Computed values

Within SOGGA, Cd2MnTe3 in P6_3mc (remark: not the ground state; doubtful) is found to have a CBM effective mass of 0.81 m_e.
Li2TlGaTe4 in I-4 was studied in r²SCAN (remark: doubtful), where its CBM effective mass equals 0.49 m_e.
Within r²SCAN, CdHgZn2S4 in Amm2 is found to have a CBM effective mass of 0.14 m_e.
Ga2Al2Te5S in Cm was studied in r2SCAN+D3(BJ) (remark: doubtful), where its CBM effective mass equals 0.29 m_e.
Within GGA-PBEsol, Mg6TeS5 in Cm is found to have a CBM effective mass of 0.24 m_e.
Tl2LiYI6 in Fm-3m was studied in r²SCAN (remark: doubtful), where its CBM effective mass equals 0.43 m_e.
Within r2SCAN+SOC, CaYAgTe3 in Cmcm is found to have a CBM effective mass of 0.72 m_e.
CaAs2O6 in C2/m was studied in HSE, where its CBM effective mass equals 0.50 m_e.
Fr2CsCuF6 in Fm-3m was studied in HSE (remark: doubtful), where its CBM effective mass equals 2.15 m_e.
Mg5ZnSe6 in Cm was studied in WC, where its CBM effective mass equals 0.17 m_e.
Ca4PTe2Cl in I4/mmm was studied in GGA-PBEsol, where its CBM effective mass equals 0.34 m_e.
Within r²SCAN, In2Ga3P3S3 in Pmm2 is found to have a CBM effective mass of 0.18 m_e.
Within r2SCAN+D3(BJ), Lu2IClBr4 in P1 (remark: doubtful) is found to have a CBM effective mass of 0.93 m_e.
AgSr2Br5 in C2/c was studied in LDA, where its CBM effective mass equals 0.30 m_e.
K4NiP2S8 in P-1 was studied in r²SCAN (remark: doubtful), where its CBM effective mass equals 3.26 m_e.
AgRhS2 in R-3m was studied in HSE, where its CBM effective mass equals 0.32 m_e.
TiSiC2 in P-4m2 was studied in r²SCAN, where its CBM effective mass equals 0.52 m_e.
InSbO3 in R3m was studied in LAK, where its CBM effective mass equals 0.50 m_e.
Within LDA, SrZnOTe in P63mc is found to have a CBM effective mass of 0.17 m_e.
SbAsS3 in Pmn2_1 was studied in rVV10 (remark: doubtful: two programs disagree under rVV10), where its CBM effective mass equals 0.45 m_e.
Within r²SCAN, Na2SnGeCl6 in R3 is found to have a CBM effective mass of 1.12 m_e.
Within rVV10, HfZr2S5Se in P3m1 is found to have a CBM effective mass of 0.67 m_e.
Within GGA-PBEsol, Be3MgSeTe3 in R3m is found to have a CBM effective mass of 0.38 m_e.
AgCdHgGaTe4 in I-4 was studied in r²SCAN, where its CBM effective mass equals 0.05 m_e.